Calculated properties

* near-interface O interstitial in the m-HfO2(001)/a-SiO2 stack, 0.3 Å into the monoclinic HfO2 from interface 2, bonded to 2 Si at charge +2, bonded to 2 Si at charge -2: HISS (remark: one site in one model; the defect moves or rebonds away from this site; the same calculation in HSE06 missed its lab check) transition level above valence band of monoclinic HfO2 (0/-2) 3.06 eV